Simulation summary

With HISS, we obtain for a complex of an O vacancy and 2 substitutional Al (replacing 2 neighboring Hf) close to the amorphous HfO2/amorphous In2O3 interface (0.0 Å into the amorphous HfO2 from interface 1) (remark: one site in one model; a lower structure may be missing; a hybrid's energy for a metal is a doubtful reference; not checked against measurements) a passivation reaction energy (negative if exothermic) exchanging atoms with fcc Al and hcp Hf (Fermi level at mid-gap of amorphous In2O3) of 6.52 eV.